First-principles data

At the r2SCAN ΔSCF on r2SCAN+rVV10 geometries level, an O atom (bonded to H and O; donating an H bond to O) of intact adsorbed H2O2 on bare, unpassivated (001) surface of the monoclinic polymorph of HfO2 (adsorption density 0.95 nm⁻²) (remark: its lab check passed, but had no case like this; the surface is metastable, as it has a lower form; at best metastable, as a reacted form is lower; a bond of the surface opens) shows a ΔBE_initial(O 1s) vs. substrate peak of 2.08 eV.